Computed values

| Crystal | Space group | Case | Functional | Remark | Result |
|---|---|---|---|---|---|
| Mo(110) with Au in a quarter of its top layer | - | - | r2SCAN+rVV10 | the added element's arrangement is assumed | εd (surface-layer Au, EF = 0) -4.20 eV; εd (surface-layer Mo, EF = 0) -0.22 eV |
| gaseous Ti(vinyl)(OMe)3 | - | name: trimethoxo(vinyl)titanium | binary-encounter-Bethe (BEB) theory on Hartree-Fock orbitals with an ωB97M-V threshold | not checked against measurements; Hartree-Fock's electronic state may differ from DFT's | σ_max (total electron-impact ionization) 20.6 Å²; electron energy at the peak of the ionisation cross section 83 eV |
| H3PO4-promoted hydrolytic cleavage of the Si–O bond of Si(NH2)3-OSiH3 (a cluster representing silicon oxynitride) in water | - | associative pathway, 3 additional explicit waters, etchant concentration 1 mol/L | B3LYP-D4/C-PCM | this method missed its lab check; probably overstates the barrier, as another protonated group would leave first | Gibbs energy change at 25 °C on going from the structure at the foot of the ωB97M-V barrier to the one at its top 95.9 kJ/mol |
| gaseous HfCp(OMe)2 | - | name: (cyclopentadienyl)dimethoxohafnium | binary-encounter-Bethe (BEB) theory on Hartree-Fock orbitals with an ωB97M-V threshold | not checked against measurements; Hartree-Fock's electronic state may differ from DFT's | σ_max (total electron-impact ionization) 23.9 Å²; electron energy at the peak of the ionisation cross section 76 eV |
| SiI4 adsorbed on bare Si(100), with buckled dimers (p(2×2)) | - | coverage 0.85 per nm², reacted: split into SiI2 (on Si) and 2 × I (on Si), 2 I-Si bonds opened | RPBE-D3//r2SCAN+rVV10 | the same calculation in r2SCAN+rVV10 missed its lab check; other products may be lower | energy of reactive adsorption from the gas phase, negative for exothermic adsorption -3.65 eV |
| W substituting for Ir at the Σ3 (111)[1-10] symmetric tilt grain boundary in CsCl-type IrAl | - | one solute atom per 0.62 nm² | r2SCAN meta-GGA | not checked against measurements; the fracture surfaces are metastable | effect of solute on work of separation, per solute atom, Rice-Wang (positive = cohesion-enhancing, negative = embrittling), without solute rearrangement to other surface sites 0.15 eV; change in work of separation per area, solute retained at the site exposed by cleavage 0.04 J/m^2; free-surface segregation energy ΔE_seg^FS in IrAl, relative to the solute on a substitutional bulk site, with the solute where cleavage leaves it (negative = segregation favored) 0.52 eV |
| the transition state of the gas-phase ligand exchange MoF6 + TiCl4 → MoClF5 + TiCl3F | - | singlet path, step 1 of 2 | ωB97X-V | - | Ti–F separation for the bond created by the reaction 2.22 Å; Mayer bond order for the titanium–fluorine bond established in the course of the reaction 0.19 |
| gaseous TiCp(NH2)2 | - | name: diamido(cyclopentadienyl)titanium | binary-encounter-Bethe (BEB) theory on Hartree-Fock orbitals with an ωB97M-V threshold | not checked against measurements; Hartree-Fock's electronic state may differ from DFT's | 50 eV total electron ionisation (EI) cross-section 20.3 Å²; 70 eV total electron ionisation (EI) cross-section 21.2 Å²; 100 eV total electron ionisation (EI) cross-section 20.5 Å²; 200 eV total electron ionisation (EI) cross-section 16.2 Å²; 500 eV total electron ionisation (EI) cross-section 9.53 Å²; 1000 eV total electron ionisation (EI) cross-section 5.78 Å² |
| tungsten | Im-3m | freestanding NW (wire axis ∥ [110], D = 1.04 nm), temperature 300 K, axial current flow, 24 atoms in the 1D unit cell | r2SCAN meta-GGA | not checked against measurements; magnetic here, unlike the bulk, perhaps spuriously | Sharvin conductance 7.78 G₀; ballistic conductance per unit cross-sectional area 0.706 ×10¹⁵ S/m²; specific ballistic conductance (G/A) divided by its bulk value 0.892; conductivity ratio σ/σ_bulk assuming equal, constant relaxation times 0.367; fraction of the ballistic conductance carried by the more conductive spin channel 57 % |
| In-Ga-Zn oxide (amorphous, 1:3:2 metal atomic ratio) | - | 36 Ga atoms, quenched structure 3, no defects | r2SCAN meta-GGA | not checked against measurements; a learned potential made the glass | average initial-state Ga 1s binding energy shift of the 22 atoms coordinated by 4 O, relative to the average over all Ga atoms 0.03 eV; average initial-state Ga 1s binding energy shift of the 14 atoms coordinated by 5 O, relative to the average over all Ga atoms -0.05 eV |
| gas-phase reaction InF3(NH2Me) → InF3 + MeNH2 | - | - | ωB97M-V//PBE0-D3(BJ) | this method missed its lab check | bond dissociation energy at 298 K (as an enthalpy) 150.7 kJ/mol; Gibbs free energy of reaction at 298 K and 1 bar 109 kJ/mol; Gibbs free energy of reaction at 500 K and 1 bar 79 kJ/mol; Gibbs free energy of reaction at 700 K and 1 bar 49 kJ/mol |
| LaF3(0001) | - | reaction La(DME)* + 3 F* → La vacancy + LaF3(DME)(g) (DME = 1,2-dimethoxyethane) at a top La atom (originally bonded to 9 F), 1.33 nm² cell | r2SCAN+rVV10 | not checked against measurements | etch product desorption energy 6.02 eV |
| gaseous Br | - | name: bromine atom | ωB97M-V//ωB97X-D3(BJ) | not checked against measurements | adiabatic ionization potential 11.71 eV |
| hexafluorobutadiene adsorbed on Ru(0001), with a quarter layer of O in hcp hollows (2×2) | - | coverage 0.99 per nm², intact | vdW-DF2 | not checked against measurements; at best metastable, as a reacted form is lower in r2SCAN+rVV10; a bond of the surface opens | ΔE_ads (negative means binding) -0.74 eV |
| In-Ga-Zn oxide (amorphous, 3:1:1 metal atomic ratio) | - | In atom (bonded to 5 O at 2.07 to 2.20 Å), quenched structure 1, no defects | LAK on r2SCAN geometries | such values missed their lab check, which had only other elements; a learned potential made the glass | ¹¹⁵In quadrupolar coupling constant C_Q 198 MHz |
| 3C-silicon carbide | - | H in an interstitial position (H_i), lowest formation energy configuration for each q | r2SCAN meta-GGA | not checked against measurements | relaxation volume in charge state +1 with the Fermi level at the valence band maximum 2.1 Å³; relaxation volume (charge state +1, electron reservoir at the CBM) 1.6 Å³; minimum dE_f/dε over defect orientations for biaxial tensile strain in the (001) plane, q = +1, EF at the VBM -56 meV/%; largest (most positive) strain derivative of the formation energy among defect orientations, (001) biaxial tension, charge state +1, Fermi level at the valence band maximum -32 meV/%; lowest slope of formation energy vs. tensile strain among defect orientations, uniaxial stress along [110], charge +1, Fermi level at the valence band maximum -50 meV/%; max. dE_f/dε over orientations (uniaxial stress ∥ [110], tensile ε > 0, q = +1, EF = E_VBM) 0 meV/% |
| gaseous AlBrI2 | - | partial pressure 10 Pa in 100 Pa of N2 | unimolecular rate theory on ωB97M(2)//PBE0-D3(BJ) | the same calculation in ωB97M-V missed its lab check on main-group rates | log₁₀ k_uni,tot (s⁻¹), upper bound for one-step decomposition at T = 100 °C -31.6; log₁₀ k_uni,tot (s⁻¹), upper bound for one-step decomposition at T = 200 °C -22.3; log₁₀ k_uni,tot (s⁻¹), upper bound for one-step decomposition at T = 300 °C -16.4; log₁₀ k_uni,tot (s⁻¹), upper bound for one-step decomposition at T = 400 °C -12.2 |
| reaction of the OH⁻ anion with WO2(OH)–OWO2OH (model compound for WO3) that cleaves the W–O linkage in water | - | reactants plus 2 explicit H2O, etchant conc. 1 M, hydrolysis route | LC-ωPBE-D3(BJ)/SMD//B3LYP-D4 | this method missed its lab check; the metal has fewer neighbors than in many solids, so may react far more easily than its film; the metal may hold too few waters; ωB97M-V's barriers on metals are below measured ones; forms with a further bridge, which can be much lower, were left out | largest free energy barrier at 25 °C measured from the reactants or any preceding minimum 15.6 kJ/mol; common logarithm of the transition-state theory (TST) rate per bond per second in 1 molar etchant at 25 °C 10.1 |
| monoclinic (P21/c) ZrO2 with Co on 6.25% of the cation sites and compensating vacancies on 3.12% of the O sites | - | stress-free, one quasi-random Zr30Co2O62 cell | r2SCAN meta-GGA | not checked against measurements | one third of the trace of the optical dielectric tensor 4.82 |
| CH2CO/δ-Ni2Si(100) (Ni-terminated, axes b < a < c) | - | - | detailed balance with unit sticking on r2SCAN+rVV10//rev-vdW-DF2 | the same calculation in rev-vdW-DF2 missed its lab check on binding energies | log10 of the desorption rate constant in s⁻¹ at 200 °C 0.5; log10 of the desorption rate constant in s⁻¹ at 300 °C 3.4; log10 of the desorption rate constant in s⁻¹ at 400 °C 5.4 |
| the product complex of the gas-phase ligand exchange Ru(C2H5)Cp(CO)2 + BH3 → RuHCp(CO)2 + BH2CH2CH3 | - | singlet | ωB97M-V//ωB97X-D3(BJ) | not checked against measurements | enthalpy relative to the separated reactants at 298 K -112.1 kJ/mol |
| hydroxylated monoclinic ZrO2(-111), with 4.5 bridging OH per nm² | - | reaction O-H* + Hf(NMe2)4 → O-Hf(NMe2)3* + HNMe2 (Hf(NMe2)4 = tetrakis(dimethylamido)hafnium) at a full inhibitor layer of butanal (bound by butanal + H* → C4H9O*; 3.0 per nm²), less one molecule per cell,, 1.33 nm² cell | HSE06-D3(BJ)//r2SCAN+rVV10 | not checked against measurements; an unconfirmed saddle | transition-state energy referenced to the reactants at infinite separation -1.79 eV; activation energy Ea referenced to the adsorbed state 0.43 eV; inhibitor-induced shift in transition-state energy (inhibited minus uninhibited surface, each at its best site) 0.92 eV |
| In-Ga-Zn oxide (amorphous, 4:2:3 metal atomic ratio) | - | In atom (with a share of the trapped electrons; neighbours O at 2.09, 2.21, 2.23, 2.35 and 2.44 Å; nearest metal In at 2.84 Å; 2.16 Å from the defect) at an O vacancy (charge 0; the missing O was bonded to 2 In and 2 Zn; nearest metals In at 1.7 Å, In at 2.2 Å, Zn at 2.2 Å, Zn at 2.6 Å and In at 3.4 Å) | r2SCAN ΔSCF | not checked against measurements; a learned potential made the glass | In 3d BE shift vs. mean In BE of the defect-free film -0.18 eV |
| interstitial H in a stack of orthorhombic Hf0.5Zr0.5O2 between W(001) electrodes with 6.0 more O per nm² | - | 3.1 Å inside the electrode from interface 2, 7.5×10¹³ per cm² | r2SCAN meta-GGA | one site in one model; not checked against measurements | E^f at EF of the metal electrode, vs. H2 molecules 0.68 eV |